Computed values

beta-Y5Mg24
functional: DFT (r2SCAN)
mean Bader charge (Y): 1.13 e

Sr2InZrS5 (Cmc2_1)
functional: DFT (r2SCAN)
mean Bader charge (Sr): 1.54 e
mean Bader charge (In): 1.32 e
mean Bader charge (Zr): 1.94 e
mean Bader charge (S): -1.27 e